* OH–Si(111) with one OH on every atop site, band of the Mo-Cl stretch of Cl bonded to Mo (mixed with the torsion of OH bonded to Si; skeletal bend at Mo bonded to Cl and three O; one mode per cell) at the reacting site after the step O-H* + MoO2Cl2 → O-MoO2Cl* + HCl, 1.2 nm² surface cell: PBEsol (remark: not checked against measurements; an idealized termination; the product may have lower forms; rough, from few k-points) infrared intensity (per cell, summed over both in-plane directions) 20 km/mol